Calculated properties

amorphous InGaZnO4 of low density (5.53 g/cm³), In atom (neighbours O at 2.03, 2.05, 2.07 and 2.13 Å; nearest metal Zn at 3.11 Å; 2.36 Å from the defect) at an O vacancy (charge +2; the missing O was bonded to 2 In and 1 Ga; nearest metals In at 2.4 Å, In at 2.5 Å, Ga at 2.9 Å, Ga at 3.0 Å and Zn at 3.1 Å)
functional: LAK on r²SCAN geometries
remark: such values missed their lab check, which had only other elements; a learned potential made the glass
quadrupole coupling C_Q of ¹¹⁵In: -311 MHz
field-gradient asymmetry η: 0.56

amorphous form of In2O3, In atom (bonded to 5 O; 2.42 Å from the defect) at interstitial H (charge -1; as a hydroxyl; nearest metals In at 2.2 Å, In at 2.4 Å, In at 2.5 Å, In at 3.0 Å and In at 3.4 Å)
functional: HSE06 on r²SCAN geometries
remark: such values missed their lab check, which had only other elements; a learned potential made the glass; it may ionize in a larger cell; metals trap two of the electrons, and in HSE06 such forms are almost never as stable as charge +1
quadrupole coupling C_Q of ¹¹⁵In: -258 MHz